Computed values

non-crystalline In–Ga–Zn oxide with [In]:[Ga]:[Zn] = 1:1:4, O atom (neighbours Ga at 1.87 Å (which has 4 O), Zn at 2.02 Å (4 O), Zn at 2.08 Å (4 O), Zn at 2.31 Å (4 O); 2.75 Å from the defect) at an O vacancy holding one H (charge +1; as H on metal; the missing O was bonded to 2 Ga and 1 Zn; nearest metals Zn at 1.9 Å, Ga at 1.9 Å, Ga at 1.9 Å, Ga at 3.2 Å and Ga at 3.4 Å) | HSE06 ΔSCF on r2SCAN geometries (remark: not checked against measurements; a learned potential made the glass; without the cell's charged background, about 0.2 eV higher per unit of positive charge) | core-electron binding energy shift ΔCEBE of O 1s from the O mean in the defect-free film: 0.27 eV